{"compound": "Ti3Bi2La2O12", "space_group": "Fmm2, no. 42", "system": "positive charge carriers (holes)", "method": "r2SCAN + SOC", "Seebeck coefficient at room temperature and a carrier concentration of 1e+18 cm⁻³ [μV/K]": 699, "Seebeck coefficient at room temperature and a carrier concentration of 1e+19 cm⁻³ [μV/K]": 501, "Seebeck coefficient at room temperature and a carrier concentration of 1e+20 cm⁻³ [μV/K]": 309, "Seebeck coefficient at room temperature and a carrier concentration of 1e+21 cm⁻³ [μV/K]": 154}
{"compound": "orthorhombic gadolinium pyrosilicate", "space_group": "Pnma, no. 62", "method": "r²SCAN", "rms atomic displacement of gadolinium per Cartesian direction at 0 K [Å]": 0.032, "rms atomic displacement of silicon per Cartesian direction at 0 K [Å]": 0.040, "rms atomic displacement of oxygen per Cartesian direction at 0 K [Å]": 0.057}
{"compound": "AlGaP2S8", "space_group": "P222, no. 16", "method": "r2SCAN+rVV10", "calculated E_gap [eV]": 2.9}
{"compound": "FeMg2O4", "space_group": "Cmmm, no. 65", "system": "T/K = 300", "method": "r2SCAN+U", "phonon frequency below which 50% of the heat is carried for a grain size of 100 nm [cm^-1]": 195, "phonon frequency below which 90% of the heat is carried for a grain size of 100 nm [cm^-1]": 409}
{"compound": "SnMgAg2S4", "space_group": "P-42m, no. 111", "method": "r²SCAN", "Froehlich coupling parameter of the electron polaron": 0.447, "electron polaron binding energy [meV]": 16, "electron polaron effective mass [m0]": 0.22, "hole–LO-phonon Fröhlich coupling αh": 0.963, "polaron binding energy Ep (holes) [meV]": 35, "polaron effective mass mp* (holes) [m0]": 1.3}
{"compound": "Zr6Pd7Al16", "space_group": "Fm-3m", "method": "r²SCAN", "ħω_max [meV]": 48}
{"compound": "HgSnSe", "space_group": "R3m", "method": "r2SCAN+rVV10", "remark": "has imaginary modes; without LO-TO splitting", "top zone-centre optical mode [cm^-1]": 233}
{"compound": "TaCuS3", "space_group": "Pnma, no. 62", "system": "T/K = 600", "method": "r²SCAN", "median phonon MFP for thermal transport [nm]": 45, "median speed of heat-carrying phonons [km/s]": 2.2, "τ_median of heat-conducting phonons [ps]": 21}
{"compound": "dravite (NaMg3Al6Si6O31B3H4)", "method": "r²SCAN", "remark": "without LO-TO splitting", "top zone-centre optical mode [cm^-1]": 3952}
{"compound": "MoInMnF6", "space_group": "P-31c, no. 163", "method": "r2SCAN+U and HSE06", "largest ωLO among the polar modes [cm^-1]": 504}
{"compound": "Au2CuPS4", "space_group": "P1, no. 1", "method": "r²SCAN", "wavenumber of the most intense infrared band [cm^-1]": 501, "integrated IR intensity (strongest peak) [km/mol]": 601, "total intensity of the IR-active modes [km/mol]": 1684, "largest ωLO among the polar modes [cm^-1]": 523}
{"compound": "half-Heusler PtHoSb", "method": "r²SCAN", "electronic contribution to the dielectric constant": 18.1, "ε0 − ε∞": 1.47, "index of refraction (n)": 4.25, "birefringence": 0.000, "reflectance R (hν < Eg)": 0.384, "electronic polarizability [Å³ per formula unit]": 14.3}